Computed values

Hf2Al3Si2 (space group C2/m) was studied in DFT (r2SCAN), where its PDOS(E_F) of hafnium 5d orbitals per eV per atom of Hf equals 0.70, its PDOS(E_F) of aluminum 3p orbitals per eV per atom of Al equals 0.18 and its PDOS(E_F) of silicon 3p orbitals per eV per atom of Si equals 0.13. CsTlZn2Cl8 (space group R-3) was studied in r²SCAN+rVV10, where its hole eff. mass (ab plane) equals 4.7 m₀ and its hole effective mass along the c axis equals 49 m₀. Within r²SCAN+rVV10, UPCl10 (space group P-1) is found to have an effective mass of electrons along the crystallographic b axis of 2.8 m₀ and a conduction-band effective mass 2° off the bc-plane normal of 25 m₀. Within DFT (r2SCAN), Ni8SbP2 (space group C2/m) is found to have an unscreened plasma frequency of 3.64 eV, an rms electron group velocity at E_F of 3.65 ×10⁵ m/s, a resistivity–mean free path product (ρλ) of 14.1 ×10⁻¹⁶ Ω m², a minimum plasma frequency of 2.81 eV, a maximum plasma energy ħω_p of 4.15 eV and a resistivity–mean free path product along the best axis of 11.1 ×10⁻¹⁶ Ω m². Ba2CaCu2HgO6 (space group P4/mmm) was studied in DFT (r2SCAN), where its magnitude of m_s(Cu) with SOC equals 0.47 Bohr magnetons. SrCuAl (space group C2/m) was studied in DFT (r2SCAN), where its V/N equals 24.4 Å³ per atom. Rb2PaOs3O12 (space group C2) was studied in DFT (r2SCAN), where its number of electrons in occupied 4p states per Rb atom equals 6.0, its rubidium 4p band centre (filled states only, Fermi level at zero) equals -10.67 eV, its number of electrons in occupied 6d states per Pa atom equals 1.6, its protactinium 6d band centre (filled states only, Fermi level at zero) equals -4.48 eV, its number of electrons in occupied 5f states per Pa atom equals 1.5 and its protactinium 5f band centre (filled states only, Fermi level at zero) equals -2.88 eV. Within r²SCAN+rVV10, CsInSe2 (space group C2/c) is found to have a stiffness coefficient c11 of 33.3 GPa, a stiffness coefficient c12 of 18.2 GPa, a stiffness coefficient c13 of 18.0 GPa, a stiffness coefficient c22 of 33.2 GPa, a stiffness coefficient c23 of 17.9 GPa and a stiffness coefficient c33 of 42.7 GPa. NaRuO2 (space group C2/m) was studied in DFT (r2SCAN), where its on-site magnetic moment m_Ru equals 0.65 Bohr magnetons and its on-site magnetic moment m_O equals 0.08 Bohr magnetons. Within DFT (r2SCAN), CaLu2S4 (space group Pnma) is found to have an electron DOS mass m_de of 0.54 m₀, an electron effective density of states (Nc) at 300 K of 9.9e+18 cm^-3, a gap to the next-higher conduction band of 0.30 eV, an effective mass of a hole (m*_h) of 0.76 m₀, a density-of-states mass m_d* for holes of 1.2 m₀ and a N_v at 300 K of 3.2e+19 cm^-3. Within r²SCAN+U+rVV10, (NH4)2VF5 (space group Pnma) is found to have an electron DOS mass m_de of 31 m₀, an electron effective density of states (Nc) at 300 K of 4.4e+21 cm^-3, an energy of the next same-spin conduction band above the lowest conduction band of 0.00 eV, a density-of-states mass m_d* for holes of 38 m₀, a N_v at 300 K of 5.9e+21 cm^-3 and a ΔE to next VB (same spin) of 0.00 eV. C16H14S2 (space group P-1) was studied in hybrid DFT (HSE06), where its calculated smallest valence-to-conduction band separation at the same k-point equals 4.23 eV and its calculated E_gap with SO coupling equals 4.23 eV. Within r²SCAN+rVV10, KPtPaTe3 (space group Cmcm) is found to have an EFG tensor eigenvalue V_zz for K of 0.175 ×10²¹ V/m², a η_Q(K) of 0.38, a magnitude of e²qQ/h at the K site of 0.255 MHz and a highest K NQR frequency of 0.131 MHz. Rb2Cr2O(AsO4)2 (space group Pnma) was studied in r²SCAN+U, where its effective mass of electrons along the crystallographic b axis equals 0.84 m₀ and its electron effective mass along the a axis equals 24 m₀. MnS3O9 (space group Cc) was studied in r²SCAN+U, where its stiffness coefficient c46 equals -3.8 GPa. Within DFT (r2SCAN), NZP-type RbZr2(PO4)3 is found to have a minimum P–O interatomic distance of 1.53 angstrom, a minimum Zr–O interatomic distance of 2.08 angstrom and a minimum Rb–O interatomic distance of 2.95 angstrom. Within DFT (r2SCAN), FeIr5 (space group P2/m) is found to have a calculated band gap of 0.00 eV. Within r²SCAN+rVV10 shifted to the HSE06 gap, Rb6Au2Br3Cl (space group C2/m) is found to have a long-wavelength index of refraction of 1.78, a high-frequency dielectric constant ε_∞ of 3.18, an index of refraction n for 589 nm light of 1.85, a long-wavelength refractive-index anisotropy of 0.014, a Δn at 589 nm of 0.028 and an Abbe number V_d of 14. Within r²SCAN shifted to the HSE06 gap, Co2MnSe4 (space group Fd-3m) is found to have a direct-transition absorption coefficient α(589 nm) of 15 per μm and a maximum theoretical PV efficiency for a 0.5-micrometer-thick absorber (direct absorption only) of 14.1 %. Within DFT (r2SCAN), Sr6Ag2Ga (space group Fmmm) is found to have an unscreened Drude plasma frequency ħω_p of 2.57 eV, a lowest unscreened intraband plasma energy over electric-field directions of 1.96 eV, a position of the lowest plasmon resonance of 8.66 eV, a quasi-static Q_LSPR (−ε_1/ε_2) at 633 nm of 1.2, an α_s (opaque sample) of 36 % and a luminous transmittance T_lum for a 10 nm thin film of 57 %. Ti2O2(PO4) (space group C2/m) was studied in r²SCAN+U, where its magnetic transition temperature (MFA) equals 17 K, its Weiss constant θ equals 15 K, its bandwidth of spin-wave excitations equals 17 meV, its highest magnon speed equals 1.7 km s⁻¹ and its minimum magnon velocity v_min equals 0.19 km s⁻¹. Within DFT (r2SCAN), Cs3AgTe2O8 (space group P-3m1) is found to have an electron DOS mass m_de of 0.47 m₀, an electron effective density of states (Nc) at 300 K of 8.2e+18 cm^-3, a gap to the next-higher conduction band of 1.13 eV, an effective mass of a hole (m*_h) of 6.9 m₀, a density-of-states mass m_d* for holes of 18 m₀ and a N_v at 300 K of 2e+21 cm^-3. Within r²SCAN+rVV10, Ca2YTe3 (space group Immm) is found to have an unscreened Drude plasma frequency ħω_p of 3.43 eV, a lowest unscreened intraband plasma energy over electric-field directions of 3.06 eV, a position of the lowest plasmon resonance of 1.45 eV, a width of the transparency window above the plasmon of 1.02 eV, an α_s (opaque sample) of 68 % and a luminous transmittance T_lum for a 10 nm thin film of 86 %. Within DFT (r2SCAN), Na2Li2TiS4 (space group I-42m) is found to have a heat of formation of -1.49 eV per atom. Within DFT (r2SCAN), PaRuIn (space group C2/m) is found to have a σ_abs/V for a small spherical nanoparticle in water at λ = 400–700 nm of 13 μm²/μm³ and a σ_abs/V for a small spherical nanoparticle in water at λ = 700–1350 nm of 4.7 μm²/μm³. Within DFT (r2SCAN), Mn2FeZnN (space group P4/mmm) is found to have a stiffness coefficient c11 of 246 GPa, a stiffness coefficient c12 of 64.9 GPa, a stiffness coefficient c13 of 95.2 GPa, a stiffness coefficient c33 of 315 GPa, a stiffness coefficient c44 of 76.2 GPa and a stiffness coefficient c66 of 66.6 GPa. Ba2ZnBiAs (space group P21/m) was studied in r²SCAN+rVV10, where its ΔE_hull equals 26 meV/atom, its crystal binding energy relative to isolated atoms equals 3.38 eV per atom, its mass per unit volume equals 5.83 g/cm^3 and its formation energy per atom including spin-orbit coupling equals -1.020 eV per atom. Pt5AuZn2 (space group Pbam) was studied in DFT (r2SCAN), where its electronic density of states at the Fermi level N(E_F) equals 0.77 per eV per atom. C12H14CoN4O5Se2 (space group P-1) was studied in r²SCAN+rVV10, where its electron effective mass m_e* at 6° from c equals 3.6 m₀ and its m_e* at 4° from [1−10] equals 12 m₀. Within r²SCAN+rVV10, Ce2BiN (space group P4/nmm) is found to have a magnitude of e²qQ/h at the N site of 0.468 MHz and a highest N NQR frequency of 0.374 MHz. Ba4NiFe3O12 (space group R-3m) was studied in hybrid DFT (HSE06), where its largest magnitude of the magnetisation integrated over one Fe-centred atomic sphere equals 3.84 Bohr magnetons. BaSrMgIn (space group F-43m) was studied in DFT (r2SCAN), where its stiffness coefficient c11 equals 31.6 GPa, its stiffness coefficient c12 equals 19.0 GPa and its stiffness coefficient c44 equals 24.3 GPa.